Simulation summary

crystal  symmetry  case  theory  remark  result
CdTe (space group F-43m) doped with 9.0×10²⁰ cm⁻³ Li occupying 6.25% of the Cd sublattice  -  ordered neutral dopants, r2SCAN+rVV10 lattice parameters of the pristine host, spin-orbit coupling neglected  r2SCAN  not checked against measurements  p/N$_A$ 1
gallium phosphide (GaP)  -  gallium-on-phosphorus antisite, charge -1, spin 1/2, about Cs symmetry, nucleus: Ga with 4 Ga at 2.35 to 2.52 Å, part of the defect and with the most spin  DD-PBE0 on HSE06 geometries  -  Voronoi spin population of the atom 0.248 electrons
amorphous In-Ga-Zn oxide (In:Ga:Zn = 3:1:1)  -  O atom (bonded to 2 In and 1 Zn; 3.88 Å from the defect) at an O vacancy (charge +2; the missing O was bonded to 3 In and 1 Zn; nearest metals In at 2.2 Å, In at 2.4 Å, Zn at 2.7 Å, In at 2.7 Å and Zn at 2.9 Å)  HSE06 on r2SCAN geometries  such values missed their lab check; a learned potential made the glass  nuclear quadrupole coupling constant C_Q of ¹⁷O 6.29 MHz
4H-SiC  -  aluminum at the silicon position complexed with boron at the silicon position, 4H polytype, charge -1, spin 1/2, on the hexagonal site of Si and the quasi-cubic site of Si, about Cs symmetry, nucleus: Si with 4 C at 1.85 to 1.90 Å, 1.86 Å from the atom with the most spin, mean of 2 alike  PBEsol on HSE06 geometries  -  Voronoi spin population of the atom 0.010 electrons
Si–O bond-breaking step in the wet etching of SiO$_2$ (modeled by the Si(OH)F$_2$-OSi(OH)$_3$ cluster) by aqueous HF with HCl  -  with 3 extra water molecules treated explicitly, 1 mol L⁻¹ preassembled etchant, via an associative pathway  B3LYP-D4/C-PCM  this method missed its lab check  Gibbs free energy at 25 °C of the upper point relative to the lower point (points taken from the ωB97M-V barrier) 25.4 kJ mol⁻¹
a-In-Ga-O (cation ratio In:Ga = 1:2)  -  In atom (bonded to 6 O at 2.07 to 2.50 Å), quenched sample no. 3, free of defects  HSE06 on r2SCAN geometries  such values missed their lab check, which had only other elements; a learned potential made the glass  nuclear quadrupole interaction constant C_Q(¹¹⁵In) -274 MHz
beta-Si$_3$N$_4$  -  carbon at the silicon position complexed with carbon at the silicon position, charge -2, Cs symmetry, further mode above the host's phonon bands: the only one calculated, largest on an N with 2 Si as neighbours  r2SCAN  the defect has a further local mode, which wasn't calculated  mode frequency (harmonic) 1278 cm-1
gallium nitride (GaN)  -  sulfur at the nitrogen position complexed with a missing gallium atom, charge -2, Cs symmetry, local vibrational mode: the 4th highest of 4, in a phonon gap  r2SCAN  -  fraction of the mode's kinetic energy localized on the defect's S atom 0.43; kinetic energy fraction of the mode localized on a Ga neighbor at 2.26 Å from the defect S 0.17; fraction of the mode's kinetic energy on a Ga atom 2.24 Å from the defect's S atom (larger fraction of 2 such atoms) 0.11; lower of the kinetic energy distribution (KED) fractions for the 2 gallium atoms 2.24 Å from the defect's sulfur 0.09; vibration angle of the defect's S atom with respect to the c-axis 57 °
hydroxylated monoclinic-phase HfO$_2$($\bar{1}$11) at 2.3 terminal plus 2.3 bridging OH per nm²  -  reaction O-H* + SiH4 → O-SiH3* + H2 (first ligand exchange), simulation cell of area 1.31 nm²  HSE06-D3(BJ)//r2SCAN+rVV10  not checked against measurements  E$_{ads}$ before reaction (negative = bound) -0.66 eV; net energy change from isolated reactants to isolated products -1.09 eV; ΔE$_{rxn}$ (separated reactants → separated products, best site found) -1.30 eV; reaction energy ΔE$_r$ before product desorption, referenced to the separated reactants -1.18 eV; ΔE for desorption of the volatile product 0.09 eV
amorphous SiO$_2$ with 4.1 OH/nm²  -  band of the Si-O stretch of OH bonded to Si (mixed with the bend of OH bonded to Si; motion of the slab's own bonds; the 2nd highest in wavenumber of 3 such; one mode per cell) at the reacting site after the step O-H* + SiMe3Cl → O-SiMe3* + HCl, simulation cell of 1.5 nm²  rev-vdW-DF2  not checked against measurements; one small patch, and a learned potential made the glass; the product may have lower forms  out-of-plane IR intensity per cell 110 km/mol
intermediate in the gas-phase ligand metathesis NiCl$_2$ + AlH(CH$_3$)$_2$ → NiHCl + Al(CH$_3$)$_2$Cl  -  multiplicity = 3, bonds present: both old and new  r2SCAN-D4//ωB97X-D3(BJ)  not checked against measurements  298 K enthalpy referenced to the isolated reactants -170.7 kJ mol⁻¹
Ru2Al3  I4/mmm  dissolved Mo, rich limits set by the pure elements or spontaneous vacancies, ignoring other compounds  optB86b-vdW on r2SCAN geometries  the same calculation in r2SCAN missed its lab check  equilibrium activation energy Q for diffusion via Al vacancies in the Ru-rich limit, measured from its lowest-energy site 2.64 eV; Q (V_Al mechanism, equilibrium, Al-rich, from the most stable site) 4.70 eV
cubic SrTiO3 (Pm-3m) with La on 12.5% of the Sr sites (2.1×10²¹ cm⁻³)  -  periodic array of neutral dopants, at the undoped r2SCAN lattice  r2SCAN  not checked against measurements; forms that distort the whole host were lower  spin-orbit correction to the Fermi energy measured from the conduction band minimum of the undoped host with rigid bands at the same electron density 0.010 eV
reaction TiCpCl3(g) + 7/2 SiH2I2(g) → TiSi2(s) + 3/2 SiCl2(g) + 5/2 C2H2(g) + 7/2 H2(g) + 7 I(g)  -  -  CCSD(T) with measured sublimation enthalpies and rev-vdW-DF2's formation energy of the solid  -  enthalpy of reaction at 298 K 19.16 eV
interfacial Ca in the Cu(111)/N-TiN(111) coincidence interface (N-terminated TiN)  -  1 solute per 0.66 nm², 4:3 surface unit cell match, twist angle 30°, TiN strain -2.4% and -2.4%  RPBE  the same calculation in r2SCAN missed its lab check; an idealized interface, with no sites tried inside the TiN; may depend strongly on the coverage; the two sides sheared, so it depends on the coverage  effect of solute on work of separation, per solute atom, Rice-Wang (positive = cohesion-enhancing, negative = embrittling), Cu-side fracture surface carrying the solute 0.13 eV
gaseous P(NH2)(OtBu)2  -  name: aminobis(tert-butoxy)phosphine  ωB97X-D3(BJ)  -  zero point energy (ZPE) 7.680 eV